rhombohedral YHI [R$\bar{3}$m, rhombohedral] was studied in hybrid DFT (HSE06), where its calculated band gap with spin-orbit coupling equals 0.00 eV.
cubic Ba$_2$MgSn intermetallic [Fm$\bar{3}$m, cubic] was studied in hybrid DFT (HSE06), where its calculated band gap with spin-orbit coupling equals 0.00 eV.
Within DFT (r2SCAN), tetragonal HfMnCo$_2$Ir$_2$Al$_2$ [P$\bar{4}$m2, tetragonal] is found to have a calculated band gap with spin-orbit coupling of 0.00 eV.
rhombohedral Sc$_4$Ir$_2$Al intermetallic [R$\bar{3}$m, rhombohedral] was studied in DFT (r2SCAN), where its calculated band gap with spin-orbit coupling equals 0.00 eV.
Within DFT (r2SCAN), LiTl2Os3O12 [R-3m] is found to have a calculated band gap with spin-orbit coupling of 0.00 eV.
NH4ReCl6 [C2/c] was studied in r2SCAN+rVV10, where its calculated band gap with spin-orbit coupling equals 0.00 eV.
cubic SrAmHfTiO$_6$ [F$\bar{4}$3m, cubic] was studied in r2SCAN+U, where its calculated band gap with spin-orbit coupling equals 0.00 eV.
Within r2SCAN+rVV10, monoclinic RhAuBi$_3$ intermetallic [P2$_1$/c, monoclinic] is found to have a calculated band gap with spin-orbit coupling of 0.00 eV.